Simulation summary

When In4AsPO10 (P1) is calculated with DFT (LDA), the formation energy is -1.88 eV per atom.

When a freestanding sheet of GST124 (GeSb2Te4) (R3m) (layer count 2) is calculated with rev-vdW-DF2 (remark: doubtful), the work function is 5.30 eV.

We ran DFT-PBEsol on the (110) facet of YInN2 (P4/mmm) (9.5-Å-thick slab) and found that its surface energy is 0.93 J/m².

We ran DFT-PBEsol on a neutral aluminum antisite on the nickel site in beta′-TiNi2Al (32-atom supercell, elemental reference states) and found that its formation energy is 0.91 eV.

When InGaAlSb3 (P3m1) is calculated with PBE+D3(BJ), the volume is 31.2 Å³ per atom.

When the (11-20) surface of LiBiO3 (R-3c) (10.8 Å film) is calculated with DFT-PBEsol, the electron affinity is 7.19 eV.

When a freestanding sheet of ZnPTe3 (C2/m) (1L) is calculated with optB88-vdW, the cleavage energy is 0.31 J/m².

We ran DFT-PBEsol on substitutional nitrogen on the oxygen site (site 2 of 3) in TiGe3O8 (C2/m) (with 12.5% nitrogen) and found that its lattice constant a is 9.009 Å, its lattice constant b is 5.869 Å, its lattice constant c is 4.492 Å, its mean distance from the doped site to its 3 nearest neighbours is 1.944 Å and its change in volume per atom is 1.616 %.